Zr4GaGe7 (I-4m2) by DFT (r2SCAN) => E_form -0.64 eV per atom
BiCdS2Cl (Pnma) by r2SCAN+rVV10 => E_form -0.84 eV per atom
Nb3O (R-3c) by r2SCANh => E_form -0.99 eV per atom
Ga2Bi2Te5 (P-3m1, #164) by r2SCAN+rVV10 => E_form -0.20 eV per atom
Ga4Ti2Tb (I4/mmm, #139) by DFT-PBEsol => E_form -0.59 eV per atom
Zr4YO9 (P1, #1) by DFT (r2SCAN) => E_form -3.64 eV per atom
Hf4ZrC4 (C2/m) by DFT (r2SCAN) => E_form -1.00 eV per atom
Ga2Cu2Se3S (C2, #5) by r2SCAN+rVV10 => E_form -0.59 eV per atom
TiAlLiO4 (Imma, #74) by r2SCAN+U+rVV10 => E_form -3.12 eV per atom
WTiSe (P4/nmm, #129) by DFT (r2SCAN) => E_form -0.74 eV per atom
SrMnF4 (I41/a) by r2SCAN+U => E_form -3.57 eV per atom
V2RuC (P63/mmc) by DFT (r2SCAN) => E_form -0.46 eV per atom
NdFe3(BO3)4 (R32) by r2SCAN+U => E_form -2.49 eV per atom
AuAsS (P21, #4) by rev-vdW-DF2 => E_form 0.07 eV per atom
AlAu2Ca (Pnma, #62) by DFT (r2SCAN) => E_form -0.74 eV per atom
InMgCuTe3 (Cm, #8) by hybrid DFT (HSE06) => E_form -0.61 eV per atom
ScZrGe4 (Amm2) by DFT (r2SCAN) => E_form -0.61 eV per atom
magnesium thioaluminate (Cccm, #66) by DFT (r2SCAN) => E_form -1.24 eV per atom
CaTiN2 (P4/nmm) by r2SCAN+rVV10 => E_form -1.70 eV per atom
Bi3Sb2Te2 (C2/m) by r2SCAN+rVV10 => E_form -0.04 eV per atom
Ni2MgTb2 (P4/mbm, #127) by vdW-DF-cx => E_form -0.38 eV per atom
In2ScS4 (R-3m, #166) by r2SCAN+rVV10 => E_form -1.14 eV per atom
barium superoxide (C2/c, #15) by DFT (r2SCAN) => E_form -1.21 eV per atom
AlCdSbTe (Pmm2, #25) by DFT (r2SCAN) => E_form -0.35 eV per atom